First-principles data

Formula, Space group, Case, Functional, Remark, Result
excess chlorine atom in a-Ta₄N₅, -, "no ZPVE, mean of per-cell values", RPBE on rescaled r2SCAN geometries, "not checked against measurements; a most stable site has a host atom moved to another place, and a lower one may have been missed; the glass itself settled at a site, which makes this unsure; a learned potential made the glass", lowest site solution energy per atom referenced to gaseous Cl₂ -0.01 eV
Si-Si dimer bond cleavage by aqueous OH⁻ at Si(OH)-Si in the H-terminated nine-atom Si(100) cage cluster model of silicon, -, "reactants plus 3 explicit H2O, etchant conc. 1 M, direct non-adduct route", LC-ωPBE-D3(BJ)/SMD//B3LYP-D4, this method missed its lab check; a lower path may exist, "Gibbs energy of activation at 25 °C taken as the largest increase from the reactants or any preceding minimum 69.9 kJ/mol; log₁₀(k_TST/s⁻¹) per bond (25 °C, [etchant] = 1 M) 0.5"
gas-phase reaction of WF₆ with Al(N(CH₃)₂)3 giving W(N(CH₃)₂)F₅ and Al(N(CH₃)₂)2F by ligand exchange, -, -, PBE0-D3(BJ)//ωB97X-D3(BJ), not checked against measurements, H(products) − H(reactants) at 298 K -87.4 kJ/mol
cubic Nb₃Al₂N, P4₁32, r2SCAN-relaxed structure, LAK, -, G/A (ballistic) across (001) 0.182 ×10¹⁵ S/m²; G/A (ballistic) across (110) 0.185 ×10¹⁵ S/m²; G/A (ballistic) across (111) 0.187 ×10¹⁵ S/m²
ionizing electron–Co(SiCl₃)(CO)₂ collision producing Co(CO)₂ + SiCl₃⁺ + 2e in the gas phase, -, -, r2SCAN-D4//ωB97X-D3(BJ), not checked against measurements; the double hybrid and the other functionals disagree; a ground state's spin is unsure, "Eth (thermochemical, 0 K) 10.04 eV"
amorphous Si3N4 with 4.3 NH2 and 4.3 NH per nm², -, "Al atom (bonded to 3 C, and to N of the surface) of intact adsorbed AlEt3, coverage 0.86 per nm²", HSE06 ΔSCF on r2SCAN+rVV10 geometries, "its lab check passed, but had no case like this; one small patch, and a learned potential made the glass; the surface is metastable, as it has a lower form; its calibration, in a metal, may not carry over", "Al 2p3/2 BE (vs. E_vac of the adsorbate-free surface, one-point calibration to experiment) 75.65 eV"
W(NtBu)2(NMe2)2 adsorbed on amorphous HfO2 with 6.7 OH per nm², -, "intact molecule, surface coverage 0.42 nm^-2", rev-vdW-DF2//r2SCAN+rVV10, "not checked against measurements; one small patch, and a learned potential made the glass; at best metastable, as a reacted form is lower in r2SCAN+rVV10", ΔE_ads (negative means binding) -1.16 eV
an O vacancy holding one H in amorphous Ga-Zn oxide (Ga:Zn = 1:2), -, "Fermi level at the conduction band minimum, against ½O2 and ½H2", DD-PBE0, "a learned potential made the glass; not checked against measurements; some of its traps are shallow in r2SCAN, and may ionise in a larger cell", "σ(E_f) over sites, q = -1 0.45 eV"
cubic RuAl, Pm-3m, "under uniaxial strain perpendicular to (110), in-plane lattice parameters fixed", DFT-PBEsol, -, tensile Cauchy stress σ at a strain of 1.2% 4.41 GPa; tensile Cauchy stress σ at a strain of 3% 10.3 GPa; tensile Cauchy stress σ at a strain of 6% 18.6 GPa; tensile Cauchy stress σ at a strain of 9% 24.9 GPa; tensile Cauchy stress σ at a strain of 12% 29.7 GPa; tensile Cauchy stress σ at a strain of 15% 33.2 GPa
NMe3 adsorbed on α-cristobalite SiO2(101) with 4.9 single silanols per nm², -, "coverage 0.61 per nm², intact", rev-vdW-DF2//r2SCAN+rVV10, the same calculation in r2SCAN+rVV10 missed its lab check, ΔE_ads (negative means binding) -0.85 eV
Rh(C2H4)2Cp adsorbed on Rh(111) precovered with 1.9 (Cp) per nm², -, simulation cell of 1.57 nm² in the surface plane, rev-vdW-DF2, this method missed its lab check on clean surfaces, "formation energy (against Rh(C2H4)2Cp(g)) -0.98 eV; change in adsorbate binding energy from the clean surface (positive = weakened, negative = strengthened) 0.43 eV"
"gas-phase electron–TeBr₄ collision process yielding the TeBr₃⁺ fragment ion, a neutral Br atom and 2 free electrons", -, -, r2SCAN-D4//ωB97X-D3(BJ), not checked against measurements, "Eth (thermochemical, 0 K) 9.55 eV"
wurtzite GaN, -, "Ti_Ga, most stable geometry for each charge state", DFT-HSE06, not checked against measurements, "min eig(Pij), elastic dipole tensor, q = +1, EF − E_VBM = 0 (positive for expansion) -0.7 eV; middle eigenvalue of the elastic dipole tensor, charge state +1, EF at the valence band maximum (positive for lattice expansion) 3.6 eV; P1 in the +1 charge state for EF = Ev (elastic dipole principal values ordered P1 ≥ P2 ≥ P3, positive for dilatation of the crystal) 3.6 eV"
Zn-Sn co-doped wurtzite GaN with 16.7% Zn and 16.7% Sn on the cation sites, -, "zero pressure, one Ga₃₂Zn₈Sn₈N₄₈ SQS, single-domain state", DFT (LDA), "not checked against measurements; the gap is narrow, which makes responses unsure", elastic stiffness constant C11 318 GPa; elastic stiffness constant C12 131 GPa; elastic stiffness constant C13 100 GPa; elastic stiffness constant C33 349 GPa; elastic stiffness constant C44 80 GPa
one Zr atom on free-standing graphene bearing a double vacancy with 4 rim substitutions alternating between N and O, -, -, RPBE on r2SCAN+rVV10 geometries, the same calculation in r2SCAN+rVV10 missed its lab check, "E_ads at the most favorable site, referenced to the isolated atom, positive for binding 6.70 eV; energy at the top of the pass-through barrier, relative to the atom far from the sheet -3.52 eV; energy at the most stable site relative to an adatom on the pristine sheet -5.31 eV; energy relative to an adatom on the pristine sheet at the transition state for passing through -2.13 eV"
a vacancy of O at the 180° domain wall on (100) in tetragonal PbTiO3, -, "with a and b clamped to SrTiO3, charge +2, defect at (0.5, 0.5, 0) of the non-polar parent's cell, one defect per 145 Å² of wall, wall moving held flat", r2SCAN+rVV10, not checked against measurements, "domain-wall motion barrier without the defect, for the same wall area 0.753 eV"
diamond cubic Si, Fd-3m, "vacancy of Si next to a vacancy of Si, net spin 1 μB at charge -1 and 0 μB at charge -2", DFT-r2SCAN, the spin is unsure; may be a broken-symmetry spin state; such energies were too low in their lab check, "optical ionization energy (vertical) for electron detrapping from charge -2 0.18 eV; Eem^vert (h⁺ capture, initial q = -2) 0.60 eV"
loss of neutral OH from GeH(OH)₃⁻ to form GeH(OH)₂⁻ in the gas phase, -, -, ωB97M-V//ωB97X-D3(BJ), not checked against measurements; the ion is at best metastable, D(0 K) 2.23 eV
gas-phase reaction Zn(NEtMe)2 → ZnH(NEtMe) + MeN=CHMe, -, -, r2SCAN-D4//PBE0-D3(BJ), not checked against measurements, "molar enthalpy of reaction, Δ_rH_m, at 298 K 81.7 kJ/mol"
gas-phase oxygen transfer Ru(C2H5)Cp(CO) + N2O → RuO(C2H5)Cp(CO) + N2, -, -, transition-state theory with Eckart tunneling on PBE0-D3(BJ)//ωB97X-D3(BJ), "the same calculation in ωB97M-V missed its lab check on rates; needs a change of spin, so may be far slower", log10 of the singlet-channel high-pressure limiting rate coefficient in cm³ molecule⁻¹ s⁻¹ at 100 °C -31.5; log10 of the singlet-channel high-pressure limiting rate coefficient in cm³ molecule⁻¹ s⁻¹ at 200 °C -27.7; log10 of the singlet-channel high-pressure limiting rate coefficient in cm³ molecule⁻¹ s⁻¹ at 300 °C -25.1; log10 of the singlet-channel high-pressure limiting rate coefficient in cm³ molecule⁻¹ s⁻¹ at 400 °C -23.3
polar o-ZrO₂ with 6.25% of the cations replaced by Si, -, "film orientation (111), -2% biaxial strain, Zr₃₀Si₂O₆₄ simulation cell, one quasi-random structure", r2SCAN+rVV10, the polar phase is strongly distorted, density 5.962 g/cc; effective polar-mode frequency 267 1/cm
CH₃N(CH₃)CH₂CH₂NCH₃ adsorbed on the (111) facet of CoSi₂ with Si as the terminating layer, -, -, rev-vdW-DF2, -, "shortest N-Si distance (adsorbate N, surface Si) 1.83 Å; shortest N-Co distance (adsorbate N, surface Co) 2.15 Å; r_max(C–N), adsorbate-internal bonds 1.49 Å; C-C bond length of the adsorbed species 1.53 Å"
gaseous GaBrI, -, name: bromoiodogallium, binary-encounter-Bethe (BEB) theory on Hartree-Fock orbitals with an ωB97M-V threshold, not checked against measurements, "k_ion (Maxwellian electrons, kBT = 2 eV) 5.7e-16 m³/s; k_ion (Maxwellian electrons, kBT = 3 eV) 4.2e-15 m³/s; k_ion (Maxwellian electrons, kBT = 5 eV) 2.4e-14 m³/s; k_ion (Maxwellian electrons, kBT = 10 eV) 1.1e-13 m³/s"
"Al:HfO₂ (polar Pca2_1, 12.5% cation substitution, dopants clustered on adjacent sites, compensating vacancies on 3.12% of O sites)", -, "Hf₂₈Al₄O₆₂ cell relaxed to zero stress, spatially uniform P reversal passing through the tetragonal configuration", DFT-r2SCAN, the same calculation in r2SCAN+rVV10 missed its lab check; the tetragonal structure is distorted; real films switch at far lower fields, "Ec,int from the path's maximum slope, forward direction 28.4 MV/cm; intrinsic switching field from the maximum slope of the energy path, backward 23.8 MV/cm"
[Sn(H₂PO₄)(OH)₃(H₂O)₂](aq), -, "octahedral, singlet, ligand bound by 1 phosphoryl O, protonated at phosphoryl O ×2; ligand, in any protonation state: phosphate", ωB97M-V/SMD//B3LYP-D4 with no outer waters, -, E_HOMO -10.887 eV; orbital energy of the possibly diffuse LUMO 0.116 eV; solvation free energy (continuum model) -288.1 kJ/mol; total dipole moment 26.44 D
clean W(110), -, "reaction AlMe3 → C3H8Al* + H* (by C-H scission; AlMe3 = trimethylaluminium) at a full inhibitor layer of (dimethylamino)trimethylsilane (bound by SiMe3(NMe2) → SiC5H14N* + ½ H2; 2.0 per nm²), 10 Pa gas pressure, 1.48 nm² cell", transition-state theory on rev-vdW-DF2//r2SCAN+rVV10, "not checked against measurements; from a constrained structure, not a true saddle; other bonds change too; the top may be a constrained point on the way into the layer; with estimated vibrations", "common logarithm of the net per-site reaction rate in s⁻¹ at 150 °C, competition from other reactions ignored 0.0; common logarithm of the net per-site reaction rate in s⁻¹ at 250 °C, competition from other reactions ignored 0.0; common logarithm of the net per-site reaction rate in s⁻¹ at 350 °C, competition from other reactions ignored 0.1"
monoclinic InAl₇N₈, Cm, "Bᵢ, ordered alloy", r2SCAN with HSE06 band edges, a lower state may be missing; an unsure finite-size correction; such peaks were too low in GaN, PL peak position for radiative hole capture by the +2 charge state 1.17 eV
Heusler LiRhGa₂, -, "monocrystalline, zero surface specularity, mean over crystallographic orientations", r2SCAN + a Boltzmann size-effect model, not checked against measurements; its bulk resistivity comes from a calculation that missed its lab check, electrical resistivity at T = 295 K for a square cross-section interconnect line with 5 nm width 32.1 μΩ-cm; electrical resistivity at T = 295 K for a square cross-section interconnect line with 10 nm width 24.0 μΩ-cm; electrical resistivity at T = 295 K for a square cross-section interconnect line with 20 nm width 20.1 μΩ-cm; electrical resistivity at T = 295 K for a square cross-section interconnect line with 50 nm width 17.9 μΩ-cm
a regular O atom near the interface of amorphous HfO2 on amorphous InGaZn4O7, -, "0.2 Å into the amorphous HfO2 from interface 1, total charge +1, reaction: O-H → H on another O, sought towards the channel's middle", HSE06 + transition-state theory with a kT/h prefactor, one path at one site in one model; not checked against measurements, base-10 logarithm of the zero-point-corrected forward rate in s⁻¹ at 125 °C 9.0; base-10 logarithm of the zero-point-corrected forward rate in s⁻¹ at 400 °C 10.8; base-10 logarithm of the reverse rate constant (s⁻¹) including zero-point energy at 125 °C 10.1; base-10 logarithm of the reverse rate constant (s⁻¹) including zero-point energy at 400 °C 11.5
GaN (P63mc) with Zn on 1.39% of the Ga sites (6.1×10²⁰ cm⁻³), -, "periodic array of neutral dopants, at the undoped r2SCAN lattice, no spin-orbit coupling", LAK on r2SCAN geometries, "the same calculation in HSE06 missed its lab check; the mass is rough, as the band is strongly mixed", optical effective mass of holes m*_opt 1.76 mₑ; Drude plasma frequency 0.692 eV
low-density a-InGaZnO₄ (ρ = 4.75 g/cm³), -, "Ga atom (bonded to 4 O; 2.72 Å from the defect) at an O vacancy (charge 0; the missing O was bonded to 1 In, 1 Ga and 1 Zn; nearest metals In at 1.5 Å, Zn at 1.7 Å, Ga at 2.7 Å, Zn at 2.9 Å and Zn at 3.5 Å)", DFT-r2SCAN, not checked against measurements; a learned potential made the glass; includes a lasting rearrangement of the glass; with the core hole its sign may differ, initial-state Ga 1s core-level binding energy shift relative to the Ga average in the defect-free film 0.15 eV; initial-state gallium 1s core-electron binding energy minus that of the same atom without the defect 0.10 eV
orthorhombic LiLaSn₂, Cmcm, "relaxed using the r2SCAN functional, c the shortest axis and b the longest", LAK + Boltzmann transport with a constant mean free path, the same calculation in r2SCAN missed its lab check; so anisotropic that a polycrystal's value can lie far from the mean, "295 K ordinary Hall coeff. (low field, B along a, − for electrons, + for holes) -28.8 ×10⁻¹⁰ m³/C; ordinary low-field Hall coefficient RH for B ∥ b at 295 K (negative for electrons) 1.80 ×10⁻¹⁰ m³/C; ordinary Hall coefficient R0 in the low-field limit (T = 295 K, H ∥ c, negative for electrons) -19.8 ×10⁻¹⁰ m³/C; orientationally averaged weak-field ordinary Hall coefficient at 295 K -15.6 ×10⁻¹⁰ m³/C"